DFT results

Crystal  Space group  Functional  Result
Bi$_2$Cd$_7$Mg$_{16}$Te$_{23}$  P1, No. 1  r2SCAN with spin-orbit coupling  VB-edge spin splitting Δ$_v$ from r2SCAN 11 meV; linear-in-k spin-splitting parameter of the valence band edge from r²SCAN 0.13 eV Å; relative weight of the Rashba component in the r2SCAN valence-band-edge spin texture 42 %; proportion of spin along one axis at the top of the valence band (r2SCAN meta-GGA) 95 %; r2SCAN overall share of valence-band-edge spins along a single axis 86 %
Bi$_4$Br$_9$Ca$_{12}$K$_3$Se$_3$  Pm$\bar{3}$n, No. 223  r2SCAN with spin-orbit coupling  VB-edge spin splitting Δ$_v$ from r2SCAN 0.000 meV; linear-in-k spin-splitting parameter of the valence band edge from r²SCAN 0.00 eV Å; relative weight of the Rashba component in the r2SCAN valence-band-edge spin texture 0.00 %; r2SCAN spin splitting at the conduction band minimum 0.000 meV; coefficient of the k-linear term in the conduction-band-edge spin splitting calculated with r2SCAN 0.00 eV Å
IrK$_7$LaO$_{24}$Ta$_7$  P1, No. 1  r2SCAN with spin-orbit coupling  VB-edge spin splitting Δ$_v$ from r2SCAN 8 meV; r2SCAN spin splitting at the conduction band minimum 5 meV; valley splitting Δ$_v$ of the valence band edge at the r²SCAN level 8 meV
Ga$_2$Te$_3$  P4$_2$/mnm, No. 136  r2SCAN with spin-orbit coupling  VB-edge spin splitting Δ$_v$ from r2SCAN 0.000 meV; linear-in-k spin-splitting parameter of the valence band edge from r²SCAN 0.00 eV Å; relative weight of the Rashba component in the r2SCAN valence-band-edge spin texture 0.00 %; r2SCAN spin splitting at the conduction band minimum 0.000 meV; coefficient of the k-linear term in the conduction-band-edge spin splitting calculated with r2SCAN 0.00 eV Å
AsLiO$_6$Te  P4$_2$nm, No. 102  r2SCAN with spin-orbit coupling  VB-edge spin splitting Δ$_v$ from r2SCAN 0.000 meV; linear-in-k spin-splitting parameter of the valence band edge from r²SCAN 0.00 eV Å; relative weight of the Rashba component in the r2SCAN valence-band-edge spin texture 0.00 %; r2SCAN spin splitting at the conduction band minimum 0.000 meV; coefficient of the k-linear term in the conduction-band-edge spin splitting calculated with r2SCAN 0.01 eV Å
O$_4$PoTe  Pca2$_1$, No. 29  r2SCAN with spin-orbit coupling  VB-edge spin splitting Δ$_v$ from r2SCAN 57 meV; r2SCAN spin splitting at the conduction band minimum 8 meV; coefficient of the k-linear term in the conduction-band-edge spin splitting calculated with r2SCAN 0.17 eV Å; Rashba character of the spin texture around the conduction band minimum in r²SCAN 57 %; uniaxial spin fraction at the CB edge (r2SCAN) 100 %
MgZnBe2Te4  Pc  r2SCAN with spin-orbit coupling  VB-edge spin splitting Δ$_v$ from r2SCAN 0.000 meV; linear-in-k spin-splitting parameter of the valence band edge from r²SCAN 0.02 eV Å; relative weight of the Rashba component in the r2SCAN valence-band-edge spin texture 0.00 %; r2SCAN spin splitting at the conduction band minimum 4 meV; valley splitting Δ$_v$ of the valence band edge at the r²SCAN level 0.000 meV
CaLiMgS$_4$Y  P2/m, No. 10  r2SCAN with spin-orbit coupling  VB-edge spin splitting Δ$_v$ from r2SCAN 0.000 meV; linear-in-k spin-splitting parameter of the valence band edge from r²SCAN 0.00 eV Å; relative weight of the Rashba component in the r2SCAN valence-band-edge spin texture 0.00 %; r2SCAN spin splitting at the conduction band minimum 0.000 meV; coefficient of the k-linear term in the conduction-band-edge spin splitting calculated with r2SCAN 0.00 eV Å